Calculated properties

Pb8Cd2SeS5Te4 [Cm]; PBEsol; unit-cell edge length a: 34.91 Å; lattice parameter b: 4.262 Å; c: 7.414 Å; ρ: 7.944 g/cm^3; average nearest-neighbor distance: 2.943 Å; β (conventional cell): 93.98 deg
Nb2CoIr [Pmn21], -4.5% biaxial strain in the (010) plane; r2SCAN; unit-cell edge length a: 4.124 Å; lattice parameter b: 5.908 Å; c: 5.081 Å; ρ: 11.72 g/cm^3; average nearest-neighbor distance: 2.532 Å; shortest Ir–neighbor distance in the first coordination shell: 2.584 Å
Y-Hf-Al compound YHf2Al4 [I4/mmm, no. 139], +1.6% biaxial strain parallel to (001); r2SCAN; unit-cell edge length a: 7.101 Å; c: 5.687 Å; ρ: 6.413 g/cm^3; average nearest-neighbor distance: 2.823 Å; shortest Y–neighbor distance in the first coordination shell: 3.078 Å; longest Y bond length in the first coordination shell: 3.078 Å
Cs2NaCoC6N6 [Fm-3m, no. 225]; HSE06; unit-cell edge length a: 10.96 Å; ρ: 2.544 g/cm^3; average nearest-neighbor distance: 1.627 Å; shortest Cs–neighbor distance in the first coordination shell: 3.885 Å; longest Cs bond length in the first coordination shell: 3.970 Å
zirconium titanium tin selenide (ZrTiSn2Se2) [P4mm, no. 99], at 4 GPa; r2SCAN; unit-cell edge length a: 3.884 Å; c: 8.138 Å; ρ: 7.228 g/cm^3; average nearest-neighbor distance: 2.745 Å; shortest Ti–neighbor distance in the first coordination shell: 2.706 Å; longest Ti bond length in the first coordination shell: 2.949 Å
La8As4Sb3P [I4/mmm], +3% uniaxial strain along [001]; r2SCAN; unit-cell edge length a: 8.906 Å; c: 13.03 Å; ρ: 5.807 g/cm^3; average nearest-neighbor distance: 3.126 Å; shortest P–neighbor distance in the first coordination shell: 3.056 Å; longest P bond length in the first coordination shell: 3.191 Å
Ag3PSe4 [Pmn21, no. 31]; r2SCAN; unit-cell edge length a: 7.953 Å; lattice parameter b: 7.337 Å; c: 6.672 Å; ρ: 5.719 g/cm^3; average nearest-neighbor distance: 2.373 Å; shortest Se–neighbor distance in the first coordination shell: 2.224 Å
alpha-tungsten monoboride; r2SCAN; unit-cell edge length a: 3.133 Å; c: 16.90 Å; ρ: 15.59 g/cm^3; average nearest-neighbor distance: 2.103 Å; shortest B–neighbor distance in the first coordination shell: 1.887 Å; longest B bond length in the first coordination shell: 1.887 Å [experiment: a = 3.115, c = 16.92 Å (α-MoB type, tetragonal), density 15.3 g/cm³ (α, MoB type)]
sodium lithium indium fluoride (NaLi2InF6) [R3, no. 146]; r2SCAN; unit-cell edge length a: 5.272 Å; c: 14.25 Å; ρ: 3.859 g/cm^3; average nearest-neighbor distance: 1.969 Å
tin lead silicide (SnPb2Si13) [P-42m, no. 111], +1.2% biaxial strain parallel to (001); r2SCAN; unit-cell edge length a: 5.732 Å; c: 11.31 Å; ρ: 4.013 g/cm^3; average nearest-neighbor distance: 2.433 Å; shortest Pb–neighbor distance in the first coordination shell: 2.595 Å; longest Pb bond length in the first coordination shell: 2.614 Å
Cu-Au-Sn compound CuAuSn8 [C222, no. 21], +1.6% biaxial strain parallel to (010); r2SCAN; unit-cell edge length a: 6.511 Å; lattice parameter b: 11.69 Å; c: 6.538 Å; ρ: 8.076 g/cm^3; average nearest-neighbor distance: 2.799 Å; shortest Au–neighbor distance in the first coordination shell: 2.904 Å
211 MAX phase vanadium aluminum carbide; r2SCAN; unit-cell edge length a: 2.886 Å; c: 13.12 Å; ρ: 4.945 g/cm^3; average nearest-neighbor distance: 2.190 Å; shortest V–neighbor distance in the first coordination shell: 2.013 Å; longest V bond length in the first coordination shell: 2.013 Å [experiment: a = 2.916, c = 13.13 Å, density 4.81 g/cm³ (polycrystal)]